| Formula | Space group | System | Method | Remark | Total spin magnetic moment of the cell [μ_B] | Maximum spin magnetic moment on a single atom [μ_B] |
|---|---|---|---|---|---|---|
| LiOH | P4/nmm | neutral missing H atom, 24-atom cell | r²SCAN+D4 | - | 1 | 0.810 |
| kesterite Cu2ZnSnS4 | - | Cr dopant on a Zn site, 1 in 4 | DFT (PBEsol) | - | 3.926 | 3.134 |
| ordered ReS0.5Se1.5 | P-1 | P dopant on a Se site (site 2 of 3), 1 in 18 | rVV10 | - | 1 | 0.347 |
| Ni3V2O8 | Cmce | F substituting for O (site 2 of 3), 1 in 16 | TM | doubtful | 11 | 1.576 |
| ordered In0.625Ga0.375P0.625Sb0.375 | P1 | Ru dopant on a Ga site (site 2 of 3), 1 in 6 | r2SCAN meta-GGA | doubtful: the moment doesn't fit the electron count, so bands are partly filled on this k-mesh | 0.889 | 0.404 |
| Bi4Ge3O12 | I-43d | Mg substituting for Ge, 1 in 6 | r2SCAN meta-GGA | - | 2 | 0.144 |
| ordered In0.25Al0.75As0.375Sb0.625 | R3m | neutral missing Sb atom (site 4 of 5), 48-atom cell | SOGGA | doubtful | 0.280 | 0.012 |
| Bi2FeAlO6 | R-3 | neutral antisite Fe on the Bi sublattice, 40-atom cell | MVS | not the ground state | 24.98 | 4.129 |